crystal, symmetry, case, method, result
FeCuAl, P4/nmm, "(100) surface, 4.4 Å film", PBEsol+DMFT, largest lasting magnetic moment of any d shell in the paramagnetic regime 2.552 μB; maximum equal-time d-shell moment 2.733 μB
FeNi₃ (110) surface, P4/mmm, 5.2 Å thick layer, PBEsol+DMFT, largest lasting magnetic moment of any d shell in the paramagnetic regime 2.736 μB; maximum equal-time d-shell moment 2.885 μB
RuMnYC₂, I4̄m2, -, PBEsol+DMFT, largest lasting magnetic moment of any d shell in the paramagnetic regime 0.508 μB; maximum equal-time d-shell moment 1.944 μB
Sn₂Al₃CoY₃ (101̄0) surface, P6̄2m, 6.2 Å thick layer, PBEsol+DMFT, largest lasting magnetic moment of any d shell in the paramagnetic regime 0.218 μB; maximum equal-time d-shell moment 1.430 μB; effective mass enhancement 1.116
Ni₆CoSb, P4/mmm, "neutral V_Ni center (next to 4 Co and 8 Ni), 32-site supercell", PBEsol+DMFT, largest lasting magnetic moment of any d shell in the paramagnetic regime 1.512 μB; maximum equal-time d-shell moment 1.833 μB
A15 AlMo₃, Pm3̄n, -, PBEsol+DMFT, largest lasting magnetic moment of any d shell in the paramagnetic regime 0.027 μB; maximum equal-time d-shell moment 1.755 μB
Mn4FeNi15, P4/mmm, -, PBEsol+DMFT, largest lasting magnetic moment of any d shell in the paramagnetic regime 3.382 μB; maximum equal-time d-shell moment 3.577 μB
MoVCrO₇, P1̄, "Mn_Cr center, 1 of 4 replaced", PBEsol+DMFT, largest lasting magnetic moment of any d shell in the paramagnetic regime 3.824 μB; maximum equal-time d-shell moment 3.912 μB